| crystal | theory | aluminum-carbon distance in the activated complex (bond being broken) [angstrom] | imaginary frequency of the transition state (magnitude, rigid slab) [cm^-1] | Bader charge on the adsorbate in the transition state (net) [e] | change in forward activation energy on including zero-point energy [eV] |
|---|---|---|---|---|---|
| reaction Al(N(CH3)2)(C2H5)2* → Al(N(CH3)2)(C2H5)* + C2H5* on Al-terminated D023-ZrAl3(110) | rev-vdW-DF2 | 3.64 | 88 | -1.29 | -0.04 |